{"formula": "bare MgO(100)", "case": "ordered monolayer of the thiol C4H10S (R-SH → RS* + H*, R = butyl, H* on a surface anion), 3.79 molecules per nm², 1 per cell", "xc": "optB88-vdW on rev-vdW-DF2 geometries", "remark": "not checked against measurements; protons moved, so the layer isn't quite the equation's product", "ΔE_rxn per molecule (vs uncoated surface + gas, negative if favourable) [eV]": -0.92}
{"formula": "0.25 ML O(hcp)/Ru(0001)-(2×2)", "case": "surface O atom (bonded to Ru, and to C of the adsorbate; 0.8 Å above the adsorbate-free surface's top heavy atom) beside reacted dicobalt hexacarbonyl tert-butylacetylene (split into C12H9Co2O6 (on O and Ru) and H (on Ru)), 0.57 nm⁻² coverage", "xc": "r2SCAN ΔSCF on r2SCAN+rVV10 geometries", "remark": "its lab check passed, but had no case like this; other products may be lower", "O 1s core-level binding energy relative to EF (calibrated against one experimental peak) [eV]": 530.60}
{"formula": "monoclinic HfO2", "sg": "P21/c", "case": "Mg on Hf's site next to Nb on Hf's site, charge -2, spin 1/2, about C1 symmetry, nucleus: Hf with 7 O at 1.99 to 2.28 Å, 3.38 Å from the atom with the most spin", "xc": "PBEsol on HSE06 geometries", "spin density integrated over the atom's Voronoi cell [electrons]": 0.015}
{"formula": "pristine In₀.₅Ga₀.₅As(110)", "case": "etch step CHF3(g) → CHF2 (on 1 As) + F (on 1 Ga) (CHF3 breaking its C-F bond), A_cell = 1.46 nm²", "xc": "r2SCAN+rVV10", "remark": "the alloy is an ordered stand-in", "zero-point energy correction to the barrier relative to the adsorbed reactant [eV]": -0.05, "change in zero-point energy from the separated reactants to the transition state [eV]": -0.04, "vibrational zero-point correction to ΔE_ads of the unreacted molecule [eV]": 0.01, "ZPE correction to ΔE_rxn (product relative to separated reactants) [eV]": -0.03}
{"formula": "wurtzite gallium mononitride", "sg": "P6₃mc", "case": "Sn(Ga)-Mn(Ga) pair, charge 0, spin 5/2, about C1 symmetry, nucleus: Ga with 4 N at 1.90 to 1.96 Å, 3.14 Å from the atom with the most spin", "xc": "PBEsol on HSE06 geometries", "⁶⁹Ga nuclear quadrupole coupling eQV_zz/h [MHz]": -10.7, "spin density integrated over the atom's Voronoi cell [electrons]": 0.015}
{"formula": "pristine Ta-terminated θ-TaN (0001) surface", "case": "ordered monolayer of the phosphonic acid C6H7O3P (R-PO(OH)2 → RPO3H* + ½ H2, R = phenyl)", "xc": "BEEF-vdW on rev-vdW-DF2 geometries", "remark": "not checked against measurements; the uncoated surface has a lower, rebuilt form; a small difference, which magnifies errors; at one density or more, not every molecule is bonded to the surface; at one density or more, a ring has leant over, and binds through its carbons; at one density or more, a proton has passed between the heads, so the equation gives their average form; at one density or more, a packing that reacted further is lower, so the layer may not last", "incremental reaction energy per added molecule (3.36 → 3.84 nm⁻², negative if exothermic) [eV]": -4.5}
{"formula": "gas-phase ion-pair formation e⁻ + Mo(CO)(NH3) → Mo(NH3)⁻ (as loosely held pieces) + CO⁺ + e⁻", "xc": "r2SCAN-D4//ωB97X-D3(BJ)", "remark": "not checked against measurements", "thermochemical reaction threshold ΔE(0 K) [eV]": 15.10}
{"formula": "gas-phase reaction Ni(dmap)2 + CH₃ → Ni(CH₃N(CH₃)CH₂C(CH₃)O)(dmap) + CH₄", "case": "dmap: 1-dimethylamino-2-propoxide", "xc": "ωB97X-D3(BJ)", "charge on Ni in the first product from Hirshfeld population analysis [e]": -0.02, "C-H bond length in the second product (bond formed by the reaction) [Å]": 1.10, "Mayer's bond order for the new carbon-hydrogen bond in the second-listed product": 1.00, "Hirshfeld charge on C in the second product [e]": -0.17}